{"formula": "wurtzite AlN", "case": "calcium–calcium complex (Ca_Al–Ca_Al), q = -1, S = 1/2, approximate Cs symmetry", "xc": "HSE06 hybrid DFT", "net spin on all the Al atoms [electrons]": 0.00, "net spin on all the Ca atoms [electrons]": 0.05, "net spin on all the N atoms [electrons]": 0.95}
{"formula": "alpha-Al2O3", "sg": "R-3c", "case": "ruthenium at an interstitial site (Ru_i), defect charge -1, electron spin 1/2, point symmetry ~C1", "xc": "HSE06 hybrid DFT", "remark": "this charge is never the stable one", "net spin on all the Al atoms [electrons]": 0.05, "net spin on all the O atoms [electrons]": 0.23, "net spin on all the Ru atoms [electrons]": 0.72}